Computed values

Boltzmann equation in PET-MAD, on a structure that the potential relaxed and DFT didn't gives Ca<sub>4</sub>MgPdSi<sub>2</sub> (I4/mcm) (temperature: 300) (remark: without scattering by electrons; metallic, and in good metals electrons carry most of the heat; the lattice part leaves out scattering by electrons, so may be too high) a lattice thermal conductivity along b at 300 K by the Boltzmann equation in a learned potential of 1.86 W/(m K) and a lattice thermal conductivity along c at 300 K by the Boltzmann equation in a learned potential of 4.22 W/(m K).